First-principles data

r2SCAN+rVV10 run on dilithium 4,4'-biphenyldicarboxylate (Li2BPDC) (remark: without LO-TO splitting) finished: highest zone-center phonon frequency = 3205 cm-1